| Compound | System | Functional | Remark | Thermodynamic threshold energy at 0 K [eV] |
|---|---|---|---|---|
| Mn(CO)₅ + Cl⁻ channel of DEA to gaseous MnCl(CO)₅ | - | B2GP-PLYP-D3(BJ)//ωB97X-D3(BJ) | not checked against measurements | -1.03 |
| dissociative ionization of gas-phase AsH₂Br by electron impact to give AsH₂⁺ + Br + 2e⁻ | - | r²SCAN-D4//ωB97X-D3(BJ) | not checked against measurements | 12.29 |
| gas-phase dissociative electron attachment e⁻ + YCl3(NCMe) → YCl2(NCMe)⁻ (rearranged) + Cl | NCMe: acetonitrile | r²SCAN-D4//ωB97X-D3(BJ) | not checked against measurements | 1.87 |
| gas-phase dissociative ionization e⁻ + SiF3(OSiMe3) → SiF2(OSiMe3)⁺ (rearranged) + F + 2 e⁻ | - | B2GP-PLYP-D3(BJ)//ωB97X-D3(BJ) | not checked against measurements | 12.90 |
| F⁺ fragment ion production via e⁻ + MgF₂ → MgF + F⁺ + 2e⁻ in the gas phase | - | ωB97M-V//ωB97X-D3(BJ) | not checked against measurements | 23.42 |
| the gas-phase ion-pair formation e⁻ + WCl(OH) → WCl⁺ + OH⁻ + e⁻ | - | B2GP-PLYP-D3(BJ)//ωB97X-D3(BJ) | not checked against measurements; a ground state's spin is unsure | 11.37 |
| the gas-phase ion-pair formation e⁻ + SiF(OMe) → SiF⁺ + OCH3⁻ + e⁻ | - | PBE0-D3(BJ)//ωB97X-D3(BJ) | not checked against measurements | 10.88 |
| the gas-phase dissociative ionization e⁻ + WMe4 → WMe3⁺ + CH3 + 2 e⁻ | - | r²SCAN-D4//ωB97X-D3(BJ) | not checked against measurements; a ground state's spin is unsure | 9.71 |
| the gas-phase dissociative electron attachment e⁻ + InS → In + S⁻ | - | PBE0-D3(BJ)//ωB97X-D3(BJ) | not checked against measurements | 1.02 |
| dissociative ionization of gas-phase CFCl₂ by electron impact to give CCl₂⁺ + F + 2e⁻ | - | PBE0-D3(BJ)//ωB97X-D3(BJ) | not checked against measurements | 13.31 |
| the gas-phase dissociative electron attachment e⁻ + NbH2 → NbH + H⁻ | - | B2GP-PLYP-D3(BJ)//ωB97X-D3(BJ) | not checked against measurements | 2.14 |
| gas-phase ion-pair formation e⁻ + CH2FCH=CH2 → allyl⁺ + F⁻ + e⁻ | parent molecule: 3-fluoropropene, allyl: allyl radical | B2GP-PLYP-D3(BJ)//ωB97X-D3(BJ) | not checked against measurements | 8.71 |